Simulation summary

titanium indium sulfide (Ti$_{3}$InS$_{6}$) (space group R-3), (11-20) surface, 8.7 Å film; MACE-MPA-0 (machine-learned potential); γ$_{surf}$: 0.36 J m-2
MgPd$_{2}$Ag intermetallic (space group P4/mmm), gold on the palladium site, 1 in 16; r2SCAN; substitution energy E$_{sub}$: -0.09 eV
sodium lithium iodide (Na$_{4}$LiI$_{5}$) (space group Immm), (100) surface, 8.9 Å film; optB88-vdW (remark: doubtful: it includes the strain energy of another functional's geometry); γ$_{surf}$: 0.36 J m-2
TiSn3S6Se2 (space group R-3m), Cl substituting for Se, 1 in 4; r2SCAN; a-axis length: 7.524 Å; unit-cell edge length c: 17.50 Å; average bond length at the dopant site (3 nearest neighbors): 2.775 Å; atomic volume change ΔΩ/Ω$_{0}$: 0.064 %